{"compound": "Sc4AsN3", "space_group": "Cm", "method": "LAK", "electron effective mass [m_e]": 0.92}
{"compound": "Al4AsSb2P", "space_group": "Pm", "method": "PBE", "electron effective mass [m_e]": 0.12}
{"compound": "InGa2Al2As5", "space_group": "I-4m2", "system": "+2% biaxial strain in the (001) plane", "method": "PBEsol", "electron effective mass [m_e]": 0.04}
{"compound": "MgZn5O6", "space_group": "P31m", "method": "PBE", "electron effective mass [m_e]": 0.19}
{"compound": "Pb3ZrTi2O9", "space_group": "P4mm", "system": "+3% uniaxial strain along [110], other dimensions held", "method": "PBE", "electron effective mass [m_e]": 0.97}
{"compound": "ScGe2SbS5", "system": "freestanding sheet, +1.5% biaxial strain in its plane", "method": "PBEsol", "electron effective mass [m_e]": 2.03}
{"compound": "InGaAl2O6", "space_group": "R3", "method": "SCAN", "electron effective mass [m_e]": 0.33}
{"compound": "CdSnO2", "space_group": "P4mm", "system": "at 1.5 GPa", "method": "r2SCAN+rVV10", "electron effective mass [m_e]": 0.33}
{"compound": "Sb2SSeTe", "space_group": "R3m", "system": "+0.75% biaxial strain in the (0001) plane", "method": "PBE+D3(BJ)", "electron effective mass [m_e]": 0.24}
{"compound": "InGa5N6", "space_group": "Cm", "system": "+0.5% biaxial strain in the (001) plane", "method": "PBEsol", "electron effective mass [m_e]": 0.13}
{"compound": "WMoS3Te", "space_group": "P3m1", "system": "+2.25% shear strain between [1-100] and [0001]", "method": "LDA", "remark": "doubtful", "electron effective mass [m_e]": 0.56}
{"compound": "KCuHgI4", "space_group": "P222", "method": "PBE", "electron effective mass [m_e]": 0.39}
{"compound": "GeHfO3", "space_group": "Amm2", "method": "PBEsol", "electron effective mass [m_e]": 0.50}
{"compound": "CdMg3SeTe3", "space_group": "Pmm2", "method": "PBEsol", "electron effective mass [m_e]": 0.16}
{"compound": "WMoS4", "system": "freestanding sheet, -0.75% biaxial strain in its plane", "method": "GLLB-SC", "remark": "doubtful", "electron effective mass [m_e]": 0.47}
{"compound": "SrO2", "space_group": "I4/mmm", "method": "PBEsol", "electron effective mass [m_e]": 0.59}